First-principles data

MgSb2 (space group P21/m); PBEsol; softest optical mode frequency at q = 0 (negative if unstable): 47.77 1/cm
YScAlN<sub>3</sub> (space group P3m1, trigonal); SevenNet-0 (machine-learned potential); softest optical mode frequency at q = 0 (negative if unstable): 145.3 1/cm
Fe<sub>2</sub>Co<sub>3</sub>Al (space group P4/mmm, tetragonal); PET-OMat-S (machine-learned potential); softest optical mode frequency at q = 0 (negative if unstable): 144.2 1/cm
Be2Co4GaGe (space group R-3m); PET-OMat-S (machine-learned potential); softest optical mode frequency at q = 0 (negative if unstable): 125.2 1/cm
RhCu (space group P-6m2); SevenNet-0 (machine-learned potential); softest optical mode frequency at q = 0 (negative if unstable): 111.0 1/cm
Ga3Al2PAs4 (space group R3m); PBE; softest optical mode frequency at q = 0 (negative if unstable): 45.52 1/cm
ordered InSe<sub>0.75</sub>S<sub>0.25</sub> (space group Pm, monoclinic); PBE+D3(BJ); softest optical mode frequency at q = 0 (negative if unstable): 38.94 1/cm
ordered In<sub>0.5</sub>Ga<sub>0.5</sub>Sb (space group P3m1, trigonal); PBEsol; softest optical mode frequency at q = 0 (negative if unstable): 30.99 1/cm
SnSi<sub>2</sub>Ge<sub>3</sub> (space group Imm2, orthorhombic); SevenNet-0 (machine-learned potential); softest optical mode frequency at q = 0 (negative if unstable): 66.68 1/cm
Tl<sub>2</sub>BiSbSe<sub>4</sub> (space group C2/m, monoclinic); PBEsol; softest optical mode frequency at q = 0 (negative if unstable): 39.36 1/cm
LiZrNbCu (space group Pmm2, orthorhombic); PBE; softest optical mode frequency at q = 0 (negative if unstable): 54.30 1/cm
Li<sub>2</sub>HCl (space group R-3m, rhombohedral); PET-MAD-S 1.6 (machine-learned potential); softest optical mode frequency at q = 0 (negative if unstable): 178.7 1/cm
ordered InP<sub>0.8</sub>Sb<sub>0.2</sub> (space group R3m, rhombohedral); PET-OMAD-S+D3(BJ) (machine-learned potential); softest optical mode frequency at q = 0 (negative if unstable): 18.11 1/cm
Ti<sub>2</sub>TaW<sub>3</sub> (space group P3m1, trigonal); EAM (force field); softest optical mode frequency at q = 0 (negative if unstable): 111.0 1/cm
MgHgZnTe3 (space group P3m1); PBEsol; softest optical mode frequency at q = 0 (negative if unstable): 24.63 1/cm
TiTaW<sub>2</sub> (space group Cmm2, orthorhombic); EAM (force field); softest optical mode frequency at q = 0 (negative if unstable): 62.33 1/cm
ZrPtS2Se2 (space group Pm); rev-vdW-DF2; softest optical mode frequency at q = 0 (negative if unstable): 77.35 1/cm
Zr<sub>2</sub>SnSiO<sub>8</sub> (space group I-4m2, tetragonal); PBE; softest optical mode frequency at q = 0 (negative if unstable): 70.52 1/cm; average high-frequency dielectric constant: 4.540; static refractive index n(0) averaged over directions: 2.131; optical birefringence (extraordinary minus ordinary): 0.116
TiNiSi<sub>4</sub> (space group P4/mmm, tetragonal); PBEsol; softest optical mode frequency at q = 0 (negative if unstable): 214.5 1/cm
HfTa<sub>2</sub>C<sub>3</sub> (space group P-3m1, trigonal); SevenNet-0 (machine-learned potential); softest optical mode frequency at q = 0 (negative if unstable): 88.00 1/cm
Sn<sub>3</sub>ZnO<sub>4</sub> (space group Pmm2, orthorhombic); LDA; softest optical mode frequency at q = 0 (negative if unstable): 65.13 1/cm
RuNi<sub>2</sub>Al<sub>3</sub> (space group Cmmm, orthorhombic); PET-OMat-S (machine-learned potential); softest optical mode frequency at q = 0 (negative if unstable): 150.4 1/cm
Ba<sub>2</sub>HF<sub>3</sub> (space group R3m, rhombohedral); PBEsol; softest optical mode frequency at q = 0 (negative if unstable): 64.56 1/cm
Fe<sub>2</sub>PtNi<sub>9</sub> (space group P-3m1, trigonal); PBE; softest optical mode frequency at q = 0 (negative if unstable): 96.61 1/cm